First-principles data

formula; space group; case; method; remark; result
Ti3RuPd4; P4/mmm; neutral Ti-on-Ru antisite, 32-atom cell, from the pure elements; r2SCAN meta-GGA; -; E_f 1.53 eV
YSc3Zn8; P3m1; neutral Zn-on-Sc antisite (next to 3 Sc, 1 Y and 12 Zn), 36-atom cell; DFT (PBEsol); -; density of states N(E) averaged over approximately EF ± 0.4 eV 0.711 states/eV per atom
Rb3TaSe2Po2; Fmm2; (110) surface, 8.5 Å film; DFT-LDA; -; ionization potential 4.85 eV
ordered Ga₀.₇₅Al₀.₂₅P₀.₇₅As₀.₂₅; #25; neutral vacancy on the As sublattice (VAs), pure-element reservoirs, 32-atom supercell; HSE06 hybrid DFT; doubtful: it includes the strain energy of another functional's geometry; E_f 3.77 eV
RuAsSe; P21/c; (010) surface, 9.1 Å film; HISS; doubtful: it includes the strain energy of another functional's geometry; γ_surf 1.28 J/m^2
Mg₃ZnAl₃Ge₂; #189; (10-10) face, t_film = 17.5 Å; r2SCAN-L; doubtful: it includes the strain energy of another functional's geometry; γ_surf 0.71 J/m^2
Pt3SeS5; -; Cu substituting for Pt (next to 6 S) in a sheet, 1 in 9; vdW-DF2; doubtful; work function Φ 5.83 eV
La2AgAl7; P4mm; -; LAK; -; density of states N(E) averaged over approximately EF ± 0.4 eV 0.326 states/eV per atom
HfTi4Se8Te2; P-3m1; -; BEEF-vdW; -; density of states N(E) averaged over approximately EF ± 0.4 eV 0.442 states/eV per atom
V₃WB₈; #191; -; r2SCAN meta-GGA; -; formation enthalpy -0.61 eV per atom
Hf3TiS4Se4; Pm; -; HSE06+D3; -; volume 23.4 A^3/atom
BaAu₂GaGe; #67; Sn substituting for Ga (SnGa), 1-in-6 replacement; DFT (PBEsol); -; density of states N(E) averaged over approximately EF ± 0.4 eV 0.478 states/eV per atom
VAl12; Im-3; neutral Al interstitial, 52-atom cell; AM05; -; density of states N(E) averaged over approximately EF ± 0.4 eV 0.481 states/eV per atom
Sn₄SeS₄; #87; -; revTPSS; -; density of states N(E) averaged over approximately EF ± 0.4 eV 0.398 states/eV per atom
La₂Pt₄ZnGa₃; #115; neutral vacancy on the Pt sublattice (VPt) (site 3 of 3), 30-atom simulation cell; HSE06 hybrid DFT; -; density of states N(E) averaged over approximately EF ± 0.4 eV 0.522 states/eV per atom
HfW2C2; R-3m; neutral W interstitial, 35-atom cell, from the pure elements; r2SCAN meta-GGA; doubtful; E_f 6.80 eV